First-principles data

| formula | system | functional | remark | result |
|---|---|---|---|---|
| gaseous SnCpMe2 | name: (cyclopentadienyl)dimethyltin | ωB97M-V//ωB97X-D3(BJ) | not checked against measurements | adiabatic ionisation potential (AIP) 5.90 eV |
| gaseous Hf(OMe)3(NCMe) | name: (acetonitrile)trimethoxohafnium | ωB97M-V//ωB97X-D3(BJ) | not checked against measurements | adiabatic ionisation potential (AIP) 4.54 eV |
| gaseous AsH2Cl | name: chloroarsine | CCSD(T)//ωB97X-D3(BJ) | not checked against measurements | adiabatic ionisation potential (AIP) 9.83 eV; adiabatic electron affinity EA_ad 0.84 eV; negative-ion vertical detachment energy 2.24 eV |
| gaseous IrF2Cl2 | name: dichlorodifluoroiridium | ωB97M-V//ωB97X-D3(BJ) | not checked against measurements; a ground state's spin is unsure | adiabatic ionisation potential (AIP) 10.71 eV |
| gaseous RuMeF3 | name: trifluoro(methyl)ruthenium | B2GP-PLYP-D3(BJ)//ωB97X-D3(BJ) | not checked against measurements; a ground state's spin is unsure; lacks the spin-orbit correction | adiabatic ionization potential with rearrangement of the cation 10.00 eV |
| gaseous RuBr2 | name: ruthenium dibromide | PBE0-D3(BJ)//ωB97X-D3(BJ) | not checked against measurements; a ground state's spin is unsure | adiabatic ionisation potential (AIP) 9.25 eV |
| gaseous TiCl4 | name: titanium tetrachloride | r²SCAN-D4//ωB97X-D3(BJ) | not checked against measurements | adiabatic ionisation potential (AIP) 11.11 eV; vertical first electron affinity 1.89 eV; adiabatic electron affinity EA_ad 2.45 eV; negative-ion vertical detachment energy 2.78 eV |
| gaseous PdBr2 | name: palladium dibromide | B2GP-PLYP-D3(BJ)//ωB97X-D3(BJ) | not checked against measurements | adiabatic ionization potential with rearrangement of the cation 9.45 eV; vertical first electron affinity 2.77 eV; adiabatic electron affinity EA_ad 3.99 eV; negative-ion vertical detachment energy 4.39 eV |
| gaseous PhSH | name: benzenethiol | r²SCAN-D4//ωB97X-D3(BJ) | - | adiabatic ionisation potential (AIP) 8.03 eV |
| gaseous (CH3)2SiCH2Si(CH3)3 | - | ωB97M-V//ωB97X-D3(BJ) | not checked against measurements | adiabatic ionization potential with rearrangement of the cation 5.54 eV |
| gaseous Mo(CO)2(PH3) | name: dicarbonyl(phosphine)molybdenum | ωB97M-V//ωB97X-D3(BJ) | not checked against measurements; a ground state's spin is unsure | adiabatic ionisation potential (AIP) 6.84 eV |
| gaseous ReO2F3 | name: trifluorodioxorhenium | B2GP-PLYP-D3(BJ)//ωB97X-D3(BJ) | not checked against measurements | adiabatic ionisation potential (AIP) 13.03 eV; vertical first electron affinity 2.26 eV; adiabatic electron affinity EA_ad 2.90 eV; negative-ion vertical detachment energy 3.30 eV |